Calculated properties

Compound	Space group	Case	Theory	Remark	Lowest E_f (antisite pair) [eV]
tetragonal B₂Fe₅Si	I4/mcm, #140	-	r²SCAN	-	1.48
orthorhombic lanthanum cadmium arsenide LaCd₃As₃	Cmcm, #63	elements: metals	r²SCAN	-	1.64
rhombohedral magnesium hafnate	R3c, #161	-	r²SCAN	-	0.96
monoclinic Co₆Al₁₉ intermetallic	C2/m, #12	-	r²SCAN	another defect is cheaper	1.48
Cu2MgGeSe4	I-42m	-	HSE	-	0.29
rhombohedral iron arsenide Fe₁₂As₅	R32, #155	-	r²SCAN	-	0.95
tetragonal MgSnBi₂ intermetallic	I4̄2d, #122	-	r2SCAN+rVV10	-	0.35
MAX-phase CGaMo₂	-	-	r²SCAN	-	2.83